We ran r²SCAN on monoclinic Pb2AgBr5 (space group C2/c, No. 15) (at p = 1.5 GPa) and found that its first-shell Pb bond distance (max.) is 3.436 Å and its volumetric strain is -4.269 %.
When orthorhombic plumbic oxide (PbO2) (space group Pnnm, No. 58) (at p = 3 GPa) is calculated with GGA-PBEsol, the first-shell Pb bond distance (max.) is 2.173 Å and the volumetric strain is -2.776 %.